Computed values

Compound, System, Theory, Remark, Solute contribution to the specific grain boundary resistance [fΩ m²], Areal resistance [fΩ m²], R̄ [%], Area-normalized Landauer conductance [×10¹⁵ S/m²]
C at the Σ7 (321)[-111] symmetric tilt grain boundary in fcc Cu, "interstitial, 4.18 solute atoms per nm²", LAK + Landauer transport, the same calculation in r2SCAN missed its lab check on pure metals' clean boundaries; may not be converged, 0.404, 0.566, 39.2, 0.6927
ruthenium-containing Σ = 13 (431)[-111] symmetrical tilt boundary in body-centred cubic Mo, "substitutional at Mo site, 3.95 solute atoms/nm²", r2SCAN + Landauer transport, this method missed its lab check on pure metals' clean boundaries; may not be converged, 0.027, 0.838, 49.8, 0.5940